Computed values

| formula | symmetry | case | theory | remark | highest spin moment of any atom [Bohr magnetons] | experimental value |
|---|---|---|---|---|---|---|
| TiGaCl6 | - | sheet | r²SCAN | - | 0.792 | - |
| O'3-NaNiO2 | C2/m | (100) surface, 10.1 Å film | HSE | - | 0.922 | - |
| CdCuF4 | I4/mcm | - | LDA+U | - | 0.769 | - |
| MnGa2S4 | I-4 | - | RPBE | - | 4.455 | - |
| HfZrSnSe6 | P3m1 | antimony substituting for selenium (site 1 of 6), 1 of 24 replaced | HSE | - | 0.241 | - |
| Mn2NiPtCl8 | - | sheet | r²SCAN | not the ground state | 4.347 | - |
| ZnCr2S4 | I41/amd | - | r²SCAN | - | 2.770 | - |
| CsRbCl2 | P4/mmm | tellurium substituting for chlorine, 1 of 16 replaced | GGA-PBEsol | doubtful | 0.421 | - |
| Cr2BrCl5 | - | 2D form | PBE+rVV10L+U | - | 2.996 | - |
| NaCrSe2 | R-3m | - | GGA-PBE | - | 3.044 | ordered moment = 2.36 μB (for Cr, powder neutron diffraction) |
| spinel ZnCr2Se4 | - | - | GGA-PBE | - | 2.966 | ordered moment = 3 μB (for Cr, 4.2 K) |
| MgCuZn4O6 | P3m1 | - | GGA-PBE | - | 0.307 | - |
| GdSb | - | (001)-cut slab, about 9 Å thick, with lanthanum in place of the outermost gadolinium | DFT-LDA | - | 6.778 | - |
| α-MoCl3 | - | - | r2SCAN+rVV10 | - | 1.522 | - |
| CoC2N2S2 | C2/m | sheet, 2 layers | r2SCAN+rVV10 | - | 0.906 | - |
| Hf4Sn12PS31 | R3m | - | GGA-PBE | - | 0.333 | - |